Computed values

compound & symmetry & theory & remark & result \\
\hline
Sn2Ba3P4 & C2/c & r2SCAN+rVV10 & - & me* 0.24 m₀ \\
LaCuBr4 & C2/c & r2SCAN+rVV10 & - & electric field gradient Vzz at La 8.81 ×10²¹ V/m²; La-site field-gradient asymmetry parameter 0.13; magnitude of the La quadrupole coupling constant 43.9 MHz; position of the highest-frequency peak in the lanthanum NQR spectrum 9.38 MHz; electric field gradient Vzz at Cu 1.55 ×10²¹ V/m²; Cu-site field-gradient asymmetry parameter 0.49 \\
BiBaF6 & P4_2/mcm & r2SCAN meta-GGA & elastically unstable & mass density 5.30 g/cc \\
Ni2V4O9 & Cc & r2SCAN+U shifted to the HSE06 gap & - & refractive index at 589 nm in a direction 6° from the a axis 2.72; nb(589 nm) 2.85; refractive index approximately perpendicular to (001) at a wavelength of 589 nm 3.05 \\
AgLaFr2Br6 & Fm-3m & r2SCAN+rVV10 & - & electric field gradient Vzz at Fr 0.00 ×10²¹ V/m²; electric field gradient Vzz at Ag 0.00 ×10²¹ V/m²; electric field gradient Vzz at La 0.00 ×10²¹ V/m²; electric field gradient Vzz at Br 9.59 ×10²¹ V/m²; Br-site field-gradient asymmetry parameter 0.00; magnitude of the Br quadrupole coupling constant 71.5 MHz \\
Y2MoO6 & I41/acd & r2SCAN meta-GGA & - & bulk modulus K 124 GPa \\
BiSr2CsO5 & Immm & HSE06 hybrid DFT & - & calculated bandgap energy 2.77 eV \\
C24H28Co2 & P-1 & r2SCAN+rVV10 & - & elastic stiffness C45 0.4 GPa; elastic stiffness C46 0.9 GPa; elastic stiffness C56 0.4 GPa \\
AlFeY & Imma & r2SCAN meta-GGA & - & maximum spin moment within an atomic sphere 2.76 Bohr magnetons; total energy of the lowest non-AM ordering minus that of the lowest AM ordering -102 meV per magnetic atom \\
Bi6MgO20P4 & P-1 & r2SCAN meta-GGA & - & electron density-of-states effective mass 1.7 m₀; conduction-band effective DOS at 300 K 5.6e+19 per cm³; ΔE to next CB 0.29 eV; valence-band hole effective mass 5.1 m₀; density of states effective mass of holes 8.7 m₀; effective density of states in the valence band at 300 K 6.4e+20 per cm³ \\
AgPdS2O8 & C2/m & r2SCAN meta-GGA & - & calculated bandgap energy 0.35 eV \\
CuRb2PS4 & Fddd & r2SCAN+rVV10 & - & me* 1.80 m₀ \\